Crystal; Space group; System; Method; Remark; Result
Ag1 Hf1 Zn1; P-6m2, No. 187; -; PBEsol; -; "density of states within about 0.2 eV of the Fermi level 0.552 states/eV per atom; mean Fermi velocity 5.088 10⁵ m/s"
As1 F2 O1 Sb1 Sr2 Ti2; I4mm, No. 107; -; r2SCAN; -; density of states within about 0.2 eV of the Fermi level 0.409 states/eV per atom
Bi1 Se6 Sn5(010) surface; C2/m, No. 12; 6.2 Å film; r2SCAN+SOC; doubtful; density of states within about 0.2 eV of the Fermi level 0.272 states/eV per atom
N1 Ni6 Pd2(111) surface; Fm-3m, No. 225; 8.4 Å film; PBEsol; -; density of states within about 0.2 eV of the Fermi level 1.431 states/eV per atom
Ba2SrPd; Immm; (010) surface, 6.1 Å film; rev-vdW-DF2; -; density of states within about 0.2 eV of the Fermi level 0.786 states/eV per atom
TiWNi2Si2; P21/m; (010) surface, 5.4 Å film; GAM; -; density of states within about 0.2 eV of the Fermi level 0.834 states/eV per atom
CaPtGe; P21/c; (001) surface, 7.0 Å film; r2SCAN+SOC; -; density of states within about 0.2 eV of the Fermi level 0.596 states/eV per atom
Ag1 Zr5; P4/mmm, No. 123; -; HISS; -; density of states within about 0.2 eV of the Fermi level 0.814 states/eV per atom